DFT results

(110) AlSb surface, film thickness 6.6 Å by PBEsol+D3 (remark: doubtful: it includes the strain energy of another functional's geometry) => surface energy per unit area 0.81 J m⁻²
TaNbV2Se10 (space group Cm) by r2SCAN+rVV10 => effective mass of electrons 1.55 m_0